First-principles data

Compound  Symmetry  System  Theory  Result
HgNbSe3  P1  -  r2SCAN+rVV10  calculated density 6.90 g/cm^3; decomposition energy (negative if stable) 39 meV/atom; atomisation energy per atom 3.79 eV atom⁻¹
SnTa2O7  P21/c  no spin  r2SCAN+rVV10  calculated density 8.29 g/cm^3; atomisation energy per atom 6.78 eV atom⁻¹
Rb2Cr2Te2S  P2/m  -  r2SCAN+rVV10  calculated density 4.55 g/cm^3; decomposition energy (negative if stable) 81 meV/atom; atomisation energy per atom 3.30 eV atom⁻¹
Be2AlF7  R-3  -  r²SCAN  calculated density 2.36 g/cm^3; atomisation energy per atom 5.38 eV atom⁻¹
LaGa3O6  P42/nmc  spin polarization neglected  r2SCAN+U  calculated density 6.79 g/cm^3
Ti5Te6  P-3m1  -  r2SCAN+rVV10  calculated density 6.38 g/cm^3; decomposition energy (negative if stable) 19 meV/atom; atomisation energy per atom 4.44 eV atom⁻¹; total DOS at the Fermi energy 0.56 per eV per atom
CuSc2O4  P2/c  -  r²SCAN  calculated density 4.05 g/cm^3; decomposition energy (negative if stable) 139 meV/atom; atomisation energy per atom 6.17 eV atom⁻¹
Fe2AlSb  P4mm  -  r2SCAN+rVV10  calculated density 6.81 g/cm^3; decomposition energy (negative if stable) 154 meV/atom; atomisation energy per atom 4.11 eV atom⁻¹; total DOS at the Fermi energy 0.50 per eV per atom